Calculated properties

tetragonal SrMgAlSn2 (I-4m2) by r2SCAN-L → density of electronic states g(E) within roughly 0.4 eV on either side of the Fermi level 0.369 states/eV per atom
MoPt2-type WPt2, In_W defect, 1 in 9 by mBEEF → density of electronic states g(E) within roughly 0.4 eV on either side of the Fermi level 0.513 states/eV per atom
HfZr3Sb2P2 (P3m1), neutral Hf-on-Sb antisite (next to 3 Hf and 3 Zr), 32-atom cell by MS-PBEl → density of electronic states g(E) within roughly 0.4 eV on either side of the Fermi level 0.468 states/eV per atom
LaThPt4Si4 (C2/m), neutral Si vacancy (site 2 of 2), 30-atom cell by HSE12s → density of electronic states g(E) within roughly 0.4 eV on either side of the Fermi level 0.407 states/eV per atom
rhombohedral PdCu6 (R-3m), Pt_Cu defect (site 3 of 3), 1 in 24 by r2SCAN+SOC → density of electronic states g(E) within roughly 0.4 eV on either side of the Fermi level 0.309 states/eV per atom
tetragonal La2Ag3InAl4 (P-4m2), Zn_Ag defect (5-fold site), 1 in 12 by HISS → density of electronic states g(E) within roughly 0.4 eV on either side of the Fermi level 0.346 states/eV per atom
Hf2TaS3Se3, 2D form by HSE06 → density of electronic states g(E) within roughly 0.4 eV on either side of the Fermi level 0.303 states/eV per atom
triclinic Pt4Cu5Al (P-1) by r2SCAN → density of electronic states g(E) within roughly 0.4 eV on either side of the Fermi level 0.363 states/eV per atom
trigonal CaMgZn2Al2 (P-3m1), Ga_Zn defect, 1 in 12 by PBEsol → density of electronic states g(E) within roughly 0.4 eV on either side of the Fermi level 0.388 states/eV per atom
MnPdCu4 (F-43m), neutral Mn-on-Pd antisite, 24-atom cell by LDA → density of electronic states g(E) within roughly 0.4 eV on either side of the Fermi level 0.593 states/eV per atom, spin polarisation in the vicinity of the Fermi level -32.29 %, net spin magnetic moment per cell 20.17 μ_B, largest single-site spin moment (m_max) 3.682 μ_B
trigonal Pd2SbTe3 (P-3), Sn_Sb defect, 1 in 6 by MS-PBEl → density of electronic states g(E) within roughly 0.4 eV on either side of the Fermi level 0.459 states/eV per atom
tetragonal RuRhPt2Al4 (P4mm), neutral v_Al defect (next to 8 Pt), 32-atom cell by HSE06 → density of electronic states g(E) within roughly 0.4 eV on either side of the Fermi level 0.213 states/eV per atom
SrPdIn4 (P21/m), Ca substituting for Sr, 1 in 4 by WC (remark: doubtful) → density of electronic states g(E) within roughly 0.4 eV on either side of the Fermi level 0.399 states/eV per atom
CaZn2Al2 (P4/nmm), Sn substituting for Zn (5-fold site), 25% Sn by optB88-vdW → density of electronic states g(E) within roughly 0.4 eV on either side of the Fermi level 0.290 states/eV per atom
YMnCrSi2 (I-4m2), Lu substituting for Y, 1 in 5 by HSE06 → density of electronic states g(E) within roughly 0.4 eV on either side of the Fermi level 0.267 states/eV per atom, spin polarisation in the vicinity of the Fermi level 25.49 %, net spin magnetic moment per cell 1.233 μ_B, largest single-site spin moment (m_max) 4.020 μ_B
tetragonal Sc2ZrAlC (P4/mmm), neutral v_Sc defect, 30-atom cell by LDA → density of electronic states g(E) within roughly 0.4 eV on either side of the Fermi level 0.428 states/eV per atom
rhombohedral Mn2CrGeS6 (R3), neutral v_Mn defect (site 1 of 2), 30-atom cell by r2SCAN → density of electronic states g(E) within roughly 0.4 eV on either side of the Fermi level 0.284 states/eV per atom, spin polarisation in the vicinity of the Fermi level 25.73 %, net spin magnetic moment per cell 26.94 μ_B, largest single-site spin moment (m_max) 4.025 μ_B
rhombohedral BaAu6Si8 (R-3), Ga_Si defect (6-fold site), 1 in 16 by MS-B86bl → density of electronic states g(E) within roughly 0.4 eV on either side of the Fermi level 0.359 states/eV per atom
orthorhombic Pd13Ag3 (Amm2), Li_Pd defect (site 5 of 7), 1 in 26 by r2SCAN → density of electronic states g(E) within roughly 0.4 eV on either side of the Fermi level 1.252 states/eV per atom
tetragonal NbCoSi (P4/nmm), Ga_Si defect, 1 in 8 by r2SCAN → density of electronic states g(E) within roughly 0.4 eV on either side of the Fermi level 0.441 states/eV per atom
hexagonal MoMnGaC (P63mc), neutral Mo_Ga defect, 32-atom cell by r2SCAN+rVV10 → density of electronic states g(E) within roughly 0.4 eV on either side of the Fermi level 0.500 states/eV per atom, spin polarisation in the vicinity of the Fermi level -3.86 %, net spin magnetic moment per cell 18.79 μ_B, largest single-site spin moment (m_max) 2.639 μ_B
tetragonal Ag2GaGeTe4 (I-4), Fe_Ga defect, 1 in 4 by PBEsol → density of electronic states g(E) within roughly 0.4 eV on either side of the Fermi level 0.296 states/eV per atom, spin polarisation in the vicinity of the Fermi level -9.33 %, net spin magnetic moment per cell 1.913 μ_B, largest single-site spin moment (m_max) 2.561 μ_B
trigonal Hf3Ta2S5Se5 (P3m1), neutral v_Hf defect (next to 3 S and 3 Se), 45-atom cell by HISS → density of electronic states g(E) within roughly 0.4 eV on either side of the Fermi level 0.262 states/eV per atom
Ba2Pd4AuGe3 (P-4m2), neutral Pd-on-Ge antisite (4-fold site), 30-atom cell by r2SCAN+SOC → density of electronic states g(E) within roughly 0.4 eV on either side of the Fermi level 0.473 states/eV per atom
tetragonal Ti3Ir4In (P4/mmm), neutral v_In defect, 32-atom cell by PBEsol → density of electronic states g(E) within roughly 0.4 eV on either side of the Fermi level 0.611 states/eV per atom
monoclinic Ta2Nb5 (C2/m) by HSE12s → density of electronic states g(E) within roughly 0.4 eV on either side of the Fermi level 1.145 states/eV per atom
tetragonal Hf2RhAu3 (P4mm), Zr_Hf defect (next to 6 Au and 4 Rh), 1 in 8 by LDA → density of electronic states g(E) within roughly 0.4 eV on either side of the Fermi level 0.464 states/eV per atom
monoclinic Pd5Ag2CuAuSn3 (Cm) by PBEsol → density of electronic states g(E) within roughly 0.4 eV on either side of the Fermi level 0.379 states/eV per atom, GH 28.61 GPa, modulus of elasticity (Hill average) 80.17 GPa, energy of mixing ΔE_mix (reference states: Pd5Ag2Cu2Sn3 and Pd5Ag2Au2Sn3, both in space group Imm2) -0.427 meV/atom, ν_VRH 0.401, polycrystalline longitudinal sound velocity 3.881 km s⁻¹
orthorhombic La2Pd3ZnGe4 (C222), Cu_Ge defect (site 2 of 3), 1 in 12 by r2SCAN → density of electronic states g(E) within roughly 0.4 eV on either side of the Fermi level 0.400 states/eV per atom
tetragonal MnNi2Al3 (P4/mmm) by r2SCAN → density of electronic states g(E) within roughly 0.4 eV on either side of the Fermi level 0.442 states/eV per atom, spin polarisation in the vicinity of the Fermi level -0.35 %, largest single-site spin moment (m_max) 3.153 μ_B
tetragonal Nb2WCrC2 (P4mm), neutral v_W defect, 24-atom cell by LDA → density of electronic states g(E) within roughly 0.4 eV on either side of the Fermi level 0.511 states/eV per atom
Ti2Cr2CN3 (R-3m), neutral Cr vacancy, 32-atom cell by HSE06 → density of electronic states g(E) within roughly 0.4 eV on either side of the Fermi level 0.239 states/eV per atom, spin polarisation in the vicinity of the Fermi level 10.03 %, net spin magnetic moment per cell 15.64 μ_B, largest single-site spin moment (m_max) 2.534 μ_B